Within r²SCAN+rVV10, the ligand transfer F* + Hhfac → hfac* + HF, which hands hfac to a top Zr atom (originally bonded to 5 F and 3 O) on F-covered monoclinic ZrO₂(1̄11), 18.0 F atoms/nm² (1.33 nm² cell) (remark: the starting site has a lower form; the surface is metastable, as it has a lower form) is found to have a d(O–Zr) of the new bond in the product of 2.08 Å.